cubic In2O3, point defect Sc_In, charge +1, spin 1/2, on the In site with 6 O at a mean 2.19 Å, about C1 symmetry, nucleus: O with 1 Sc at 2.19 Å and 3 In at 2.21 to 2.52 Å, with the most spin by r²SCAN on HSE06 geometries (remark: in a test radical the isotropic part was over 25% off the all-electron value) → isotropic ¹⁷O hyperfine constant A_iso -69.5 MHz, axial component of the ¹⁷O hyperfine tensor, (A∥ − A_iso)/2 -87.9 MHz
wurtzite AlN with 27.1% Sc on the cation sublattice, (0001) layer under equibiaxial strain of 0%, one Al35Sc13N48 special quasi-random cell, domain-wall-free polarity inversion through the h-BN-like layered structure by LDA → Ps along c (ΔP/2) 115.6 μC/cm²
bare (100) face of TiN, reaction Ru(EtCp)2 → C14H17Ru* + H* (by C-H scission, on the surface's metal atoms; Ru(EtCp)2 = bis(ethylcyclopentadienyl)ruthenium) at a full inhibitor layer of ethanol (bound by EtOH → C2H5O* + ½ H2; 6.7 per nm²), surface cell area 1.78 nm², p = 10 Pa by transition-state theory on r²SCAN+rVV10 (remark: not checked against measurements; no saddle was found; the products lie above the transition state; with estimated vibrations) → log10 of the reactive sticking coefficient at 250 °C -20.8
otherwise H-covered Si(110), band of the rock of GeH3 bonded to Ge (2 modes per cell) at the reacting site before the step GeH3* → GeH* + H2(g) (at two bonded surface atoms (Ge-GeH3 and Ge-H)), 1.3 nm² cell by PBEsol (remark: not checked against measurements; rough, from few k-points) → absolute IR intensity A per cell (E ∥ surface, both directions summed) 0.5 km/mol
F-atom loss on electron ionization of gaseous WF3Cl (products: WF2Cl⁺ + F + 2 e⁻) by r²SCAN-D4//ωB97X-D3(BJ) (remark: not checked against measurements; a ground state's spin is unsure) → thermochemical reaction threshold ΔE(0 K) 13.56 eV
gaseous OsOCl4, name: tetrachlorooxoosmium by binary-encounter-Bethe (BEB) theory on Hartree-Fock orbitals with an ωB97M-V threshold (remark: not checked against measurements; its ionization threshold is unsure; Hartree-Fock's electronic state may differ from DFT's) → total EI cross section (100 eV) 16.4 Å², total EI cross section (200 eV) 13.2 Å², total EI cross section (500 eV) 7.80 Å², total EI cross section (1000 eV) 4.74 Å²
a shorted capacitor of polar (Pca21) Hf0.5Zr0.5O2 (001) between W(110) electrodes, 8 cation planes thick, ordered alloy, bcc W strained to fit the film, abrupt single-domain model, polarization counted from cubic fluorite, with 1/2 O removed and 1/2 F added for each outermost cation at its top interface, polarized toward the top interface, at the interface that the polarization points away from by r²SCAN+rVV10 (remark: not checked against measurements) → N_contacts/A for O(film)–W(electrode) 18.9 per nm², min. contact length (film O to electrode W) 2.06 Å, ⟨d⟩ of O(film)–W(electrode) contacts 2.18 Å, N_contacts/A for Zr(film)–W(electrode) 13.9 per nm², min. contact length (film Zr to electrode W) 2.95 Å, ⟨d⟩ of Zr(film)–W(electrode) contacts 3.41 Å
isolated Ir atom on substrate-free 1H-MoS2 single layer with a same-side S vacancy pair on nearest-neighbour sites of the upper face by rev-vdW-DF2 on r²SCAN+rVV10 geometries (remark: the same calculation in r2SCAN+rVV10 missed its lab check; the highest hop lies on one face, not in the crossing) → energy of the transition state for crossing the sheet, with the free atom as zero -2.44 eV, energy of the penetration transition state referenced to the adatom on the pristine sheet 1.02 eV
amorphous InGaZnO4 of low density (5.53 g/cm³), O atom (bonded to 1 In, 2 Ga and 1 Zn at 1.94 to 2.23 Å), defect-free, quenched sample 2 by r²SCAN (remark: such values missed their lab check; a learned potential made the glass) → nuclear quadrupole coupling constant C_Q of ¹⁷O -3.11 MHz, quadrupolar asymmetry parameter ηQ 0.82
atomic N adsorbed on bare MgO(100), coverage 0.71 per nm² by rev-vdW-DF2//r²SCAN+rVV10 (remark: not checked against measurements) → adsorption energy (negative if bound) -1.19 eV, E(adsorbate/surface) − E(surface) − ½E(N2) 3.97 eV
the coincidence interface of NiAl(110) with Ru(0001), matched at 8:15 surface cells, rotated by 30°, Ru strained by -0.2% and -2.2% by r²SCAN (remark: an idealized interface) → nearest-neighbor Al-Ru distance across the interface 2.43 Å, nearest-neighbor Ni-Ru distance across the interface 2.44 Å
gas-phase reaction Al(CH2CHCH2)(N(CH3)2)2 → Al(CH2CHCH)(N(CH3)2) + HN(CH3)2 by optB88-vdW//PBE0-D3(BJ) (remark: the same calculation in ωB97M-V missed its lab check on main-group barriers; the saddle lies below the separated products) → enthalpy barrier at 298 K for one step 143.6 kJ/mol
tetragonal (P42/nmc) Hf0.5Zr0.5O2 co-doped with 12.5 at.% La and 12.5 at.% Nb (cation basis), relaxed lattice parameters and positions (zero stress), one Hf12Zr12La4Nb4O64 SQS, no configurational averaging by HSE06 (remark: not checked against measurements; the tetragonal cell is distorted, and is tetragonal only on average) → average ion-clamped dielectric constant ε∞ 4.60
wurtzite GaN [P63mc, #186], point defect Co_i, charge +1, spin 1, about C3v symmetry, nucleus: Ga with 4 N at 1.94 to 1.95 Å, 4.06 Å from the atom with the most spin, mean of 3 alike by r²SCAN on HSE06 geometries (remark: the isotropic part lacks core polarization; in a test radical the isotropic part was over 25% off the all-electron value) → isotropic hyperfine parameter a(⁶⁹Ga) 53.0 MHz, b(⁶⁹Ga) (axial hf term, A∥ = a + 2b) 2.72 MHz
bare Ru(0001), reaction Hf(MeCp)2Me(OMe) → Hf(MeCp)2(OMe)* + Me* (Hf(MeCp)2Me(OMe) = methoxo(methyl)bis(methylcyclopentadienyl)hafnium) at a full inhibitor layer of (dimethylamino)trimethylsilane (bound by SiMe3(NMe2) → SiC5H14N* + ½ H2; 1.9 per nm²), 1.57 nm² cell by optB88-vdW//r²SCAN+rVV10 (remark: not checked against measurements; a product has no bond to the surface, and might desorb; the inhibitors move aside, over an unknown barrier) → final-state energy with products adsorbed, relative to reactants at infinite separation 0.14 eV
gas-phase dissociative ionization e⁻ + SnCl2(NHMe2) → SnCl(NHMe2)⁺ + Cl + 2 e⁻ by ωB97M-V//ωB97X-D3(BJ) (remark: not checked against measurements) → thermochemical reaction threshold ΔE(0 K) 10.17 eV
Sn4Zr5 [P63/mcm, #193], structure optimized with r2SCAN by PBEsol → ballistic conductance per unit area across the (0001) plane 0.412 ×10¹⁵ S/m², ballistic conductance per unit area across the (10-10) plane 0.233 ×10¹⁵ S/m², ballistic conductance per unit area across the (11-20) plane 0.236 ×10¹⁵ S/m², ballistic conductance per unit area across the (10-11) plane 0.372 ×10¹⁵ S/m²
Hf0.5Zr0.5O2:Ge (polar orthorhombic, Pca2_1) with Ge on 3.12% of cation sites and 1.56% of O sites vacant, the vacancies uncompensated, cell relaxed to zero stress, single Zr16Hf15GeO63 SQS, all units switched together through Pbcm, oxygen penetrating the cation planes by PBEsol (remark: not checked against measurements) → polarization switching barrier 144.5 meV per formula unit, end-point energy difference of the switching path (final minus initial) at fixed dopant arrangement 1.1 meV per formula unit, Ps along c (ΔP/2) 68.3 μC/cm²
bare Pt(111) surface, reaction [C5H6O2]H* + MoCl5 → [C5H6O2]MoCl4* + HCl at a full inhibitor layer of acetylacetone (enol) (bound by Hacac → C5H7O2* + ½ H2; 2.4 per nm²), surface cell area 1.67 nm², p = 10 Pa by transition-state theory on rev-vdW-DF2//r²SCAN+rVV10 (remark: not checked against measurements; with estimated vibrations) → activation energy for reaction out of the adsorbed state from the Arrhenius equation at 400 °C 0.82 eV, log10 of the first-order rate constant for reaction of the adsorbed species, in s⁻¹, at 400 °C 7.1, log10(k_rev/s⁻¹) at 400 °C 9.7, activation energy from the local Arrhenius slope for gaseous product desorption at 400 °C 0.32 eV, log10(k_des/s⁻¹) of the gaseous product at 400 °C 13.1, log10 of the reactive sticking coefficient at 400 °C -6.6
substitutional chlorine impurity (Cl_O) in an amorphous oxide of In and Ga in the atomic ratio 1:2, on a threefold O site with Ga neighbors at 1.87, 1.88 and 2.04 Å in the pristine host, Fermi energy at the conduction band edge, with respect to ½Cl2 and ½O2 by HISS (remark: a learned potential made the glass; not checked against measurements; one site in one model) → E^f (q = +1) 2.90 eV, E^f (q = -1) 3.84 eV
additional Cl atom in a-Ta2N, averaged over structural models by r²SCAN (remark: not checked against measurements; the glass itself settled at a site, which makes this unsure; a saddle's energy may be too low, if the glass itself settled; a most stable site has a host atom moved to another place, and a lower one may have been missed; an unconverged hop may be higher; a cell of the glass isn't fully settled; a learned potential made the glass) → zero-point correction to the activation energy of diffusion 0.00 eV
HF/fluorinated rutile-GeO2(110) (F_t 5.6 nm⁻², F_br 5.6 nm⁻²), molecular adsorbate, areal density 0.93 nm⁻² by HSE06-D3//r²SCAN+rVV10 (remark: not checked against measurements; depends on the slab's thickness) → adsorption energy (negative if bound) -0.27 eV
I-precovered Rh(111) (3.0 I per nm²) with adsorbed CCHCHCCHC, slab cell with a surface area of 1.01 nm² by rev-vdW-DF2 → Bader charge on the adsorbate (net) -0.68 e, ΔΦ (after minus before adsorption) -0.34 eV, harmonic ν_max of the adsorbate 3080 cm⁻¹
alpha-quartz SiO2 [P3221], Cr on Si's site, charge -1, spin 3/2, about C2 symmetry, nucleus: Cr with 4 O at 1.83 to 1.85 Å, part of the defect and with the most spin by HSE06 → ∫(ρ↑ − ρ↓) dV over the atom's Voronoi cell 2.753 electrons, s contribution to the site's PAW-sphere spin magnetisation 0.025 electrons, p-orbital spin population in the atom's PAW sphere 0.027 electrons, Nd↑ − Nd↓ in the atom's PAW sphere 2.710 electrons
gaseous MoCl4(PMe3)2⁺, doublet, cation of: tetrachlorobis(trimethylphosphine)molybdenum by ωB97X-D3(BJ) → largest angle subtended at Mo by Cl and P 137 °, bond angle ∠(P–Mo–P) 140 °
the fourth intermediate in the aqueous cleavage of the Si-N bond of Si(NH2)2F-NHSiH3 (a cluster model of silicon nitride) by H2O2 (keeping its O-O bond), 3 further explicit waters, etchant at 1 mol/L, associative path; at this point: adduct by ωB97M-V/SMD//B3LYP-D4 → Wiberg bond order (WBO) of the silicon–nitrogen bond to the leaving group 0.78, IAO partial charge of the central Si 1.84 e, IAO partial charge of the leaving nitrogen atom -1.18 e, Wiberg bond order of the new Si–O bond 0.75
hexagonal La2O3, V_O–V_La center, charge -2, spin 1/2, on the O site with 4 La at a mean 2.39 Å, about Cs symmetry, nucleus: La with 6 O at 2.31 to 2.83 Å, with the most spin by HSE06 (remark: the isotropic part lacks core polarization) → isotropic part of the ¹³⁹La hyperfine tensor 364 MHz, axial component T of the ¹³⁹La A-tensor (A∥ = a_iso + 2T) 8.62 MHz
isolated neutral He–Pt atom pair, lowest state found, head-on (180° c.m. scattering), c.m. energies by scalar-relativistic LDA (remark: not checked against measurements; lacks spin-orbit coupling, which matters here) → minimum interatomic separation R_min in a collision at 1 eV 1.349 Å, minimum interatomic separation R_min in a collision at 3 eV 1.230 Å, minimum interatomic separation R_min in a collision at 10 eV 1.058 Å, minimum interatomic separation R_min in a collision at 30 eV 0.873 Å, minimum interatomic separation R_min in a collision at 100 eV 0.658 Å
bare AlN(10-10), N atom (bonded to N) of intact adsorbed N2, coverage 1.08 per nm² by r²SCAN+rVV10 → nitrogen–nitrogen bond length 1.09 Å, vertical offset Δz from the highest non-H atom of the pre-adsorption surface 2.9 Å
gas-phase conversion of NbCl5 to Nb(NH2NH)Cl4 via protonolysis by N2H4 with release of HCl by transition-state theory with Eckart tunneling on ωB97M-V//ωB97X-D3(BJ) (remark: this method missed its lab check on rates; overstated, as the saddle lies below the reactants) → log₁₀ of the second-order rate constant (cm³ molecule⁻¹ s⁻¹) in the infinite-pressure limit at 100 °C -13.2, log₁₀ of the second-order rate constant (cm³ molecule⁻¹ s⁻¹) in the infinite-pressure limit at 200 °C -13.6, log₁₀ of the second-order rate constant (cm³ molecule⁻¹ s⁻¹) in the infinite-pressure limit at 300 °C -13.9, log₁₀ of the second-order rate constant (cm³ molecule⁻¹ s⁻¹) in the infinite-pressure limit at 400 °C -14.1
reaction HfFCl2(g) → HfFCl(g) + Cl(g) by PBE0-D3(BJ)//ωB97X-D3(BJ) (remark: not checked against measurements) → bond dissociation energy D_0 5.26 eV
the reaction CH2CHCHC* → CHCHCHC* + H* on Si-terminated C49-TiSi2(021) (axes a < c < b) by r²SCAN+rVV10//rev-vdW-DF2 (remark: the same calculation in rev-vdW-DF2 missed its lab check) → activation barrier relative to the adsorbed reactant 1.00 eV